First-principles data

1. CrO₂ [Pnma, orthorhombic]: r2SCAN meta-GGA net magnetic moment μ 0.67 Bohr magnetons per atom; vs expt.: CrO2 (P42/mnm): saturation moment per atom 0.69 μB (0 K)
2. half-Heusler TiPdSn: HSE06 hybrid DFT calculated minimum direct band gap 1.65 eV